triclinic C13H11NSSe (P-1) was studied in r2SCAN+rVV10 shifted to the HSE06 gap, where its energy at which direct absorption first reaches 1 per micrometre equals 3.05 eV, its calculated blueshift of the absorption onset from the bandgap equals 0.03 eV, its energy at which direct absorption first reaches 10 per micrometre equals 3.12 eV, its α_dir(589 nm) equals 0.00 per μm and its theoretical maximum power conversion efficiency of a 0.5 μm thick solar cell from direct absorption equals 3.9 %.
triclinic LiMnO(PO4) (P-1) was studied in r2SCAN+U shifted to the HSE06 gap, where its energy at which direct absorption first reaches 1 per micrometre equals 3.01 eV, its calculated blueshift of the absorption onset from the bandgap equals 0.26 eV, its energy at which direct absorption first reaches 10 per micrometre equals 3.96 eV, its α_dir(589 nm) equals 0.00 per μm and its theoretical maximum power conversion efficiency of a 0.5 μm thick solar cell from direct absorption equals 4.5 %.